* Dy2MgCo2 (Immm): r²SCAN average volume per atom 19.8 Å³ per atom
* Zr6Ga2C (P21/c): r²SCAN enthalpy of formation -0.51 eV per atom
* 2H-carborundum: G0W0 with the Wannier-Mott model (from r2SCAN) (remark: estimated for the indirect exciton, with the direct one at 5.34 eV, and with the binding by the Wannier-Mott model) computed Eg^opt (G0W0+BSE) 3.45 eV; vs lab value: band gap = 3.3 eV (2H, indirect)
* Zr5Co4Ni (P4/mmm): r²SCAN spin polarization of the current (negative for minority spin) 0.00 %, min. plasma freq. over all directions 2.22 eV, largest plasma energy ħω_p along any direction 4.56 eV, ρ × λ 13.0 10⁻¹⁶ Ω m², minimum ρλ over the transport axes 9.7 10⁻¹⁶ Ω m², resistivity scaling figure of merit ρ0 × λ (worst axis) 42.5 10⁻¹⁶ Ω m²
* L11 PdPt (R-3m), (01-12) surface: r2SCAN+rVV10 surface energy 2.03 J/m^2
* Ca23ZnSn4O32 (Cmmm): r2SCANh (remark: without LO-TO splitting) ω_max(Γ) 565 cm-1
* titanium aluminium carbide 312 (P6_3/mmc): LDA total magnetic moment per atom 0.00 Bohr magnetons per atom
* n = 2 Ruddlesden–Popper Sr3Ti2O7, point defect Na_{Sr}: r2SCAN, against HSE06's band edges defect donor level below the conduction band edge 2.75 eV, acceptor charge transition level referenced to the VBM 0.68 eV, deepest defect transition level, from the nearer of the VBM and CBM 0.68 eV
* CaAg2Au (I4/mmm), (105) surface: r²SCAN electron work function 3.35 eV
* Sc2AsSe (P6_3/mmc): r²SCAN surface energy of the most stable facet and termination 0.90 J/m^2, Φ (lowest-energy face, lowest-energy termination) 3.66 eV
* AcHg2Sn (Fm-3m): r²SCAN computed band gap 0.00 eV
* TmCuS2 (Pnma): HSE06 (remark: 4f levels left out) computed Eg^dir 2.75 eV, bandgap calculated with spin–orbit coupling (SOC) 2.64 eV
* AlGePo (P-3m1): r2SCAN+rVV10 total magnetic moment per atom 0.00 Bohr magnetons per atom
* Li4Rh8SbTe3 (Pm-3m): r2SCAN+rVV10 computed band gap 0.00 eV
* Mg2Mn2Ta2O9 (P-3c1), neutral point defect V_{O}, O-rich limit: r²SCAN energy of formation 5.53 eV
* Cu3SbTe4 (I-42m), point defect S_{i}: r2SCAN+rVV10 partial atomic volume of a single added S atom 11.9 Å3, S-induced change in net cell magnetic moment (one atom added) 0.00 μB